{"compound": "gaseous SnH2Me2⁺", "system": "doublet, cation of: dihydridodimethyltin", "method": "ωB97X-D3(BJ)", "Hirshfeld spin population per methyl ligand (minimum value)": 0.04, "maximum Hirshfeld spin on an individual methyl ligand": 0.73}
{"compound": "gaseous Al(EtCp)Me2⁺", "system": "doublet, cation of: (ethylcyclopentadienyl)dimethylaluminium", "method": "ωB97X-D3(BJ)", "Hirshfeld spin population per methyl ligand (minimum value)": 0.04, "maximum Hirshfeld spin on an individual methyl ligand": 0.08}
{"compound": "gaseous Sn(allyl)Me3⁺", "system": "doublet, cation of: (allyl)trimethyltin", "method": "ωB97X-D3(BJ)", "Hirshfeld spin population per methyl ligand (minimum value)": 0.01, "maximum Hirshfeld spin on an individual methyl ligand": 0.04}
{"compound": "gaseous ZrCpMe3⁺", "system": "doublet, cation of: (cyclopentadienyl)trimethylzirconium", "method": "ωB97X-D3(BJ)", "Hirshfeld spin population per methyl ligand (minimum value)": 0.00, "maximum Hirshfeld spin on an individual methyl ligand": 0.82}
{"compound": "gaseous Ga(EtCp)Me2⁻", "system": "doublet, anion of: (ethylcyclopentadienyl)dimethylgallium", "method": "ωB97X-D3(BJ)", "Hirshfeld spin population per methyl ligand (minimum value)": 0.09, "maximum Hirshfeld spin on an individual methyl ligand": 0.10}